Simulation summary

We ran PBEsol ΔSCF on r2SCAN+rVV10 geometries on an F atom (bonded to Ti, and to Al of the surface; one of 3 alike) of intact adsorbed TiF4 on pristine α-Al2O3(0001) (surface coverage 0.73 nm⁻²) (remark: its lab check passed, but had no case like this; partly dissociated, with a bond stretched by over 18%) and found that its core-level F 1s binding energy (from the vacuum level of the adsorbate-free surface, calibrated to one measured line) is 691.14 eV.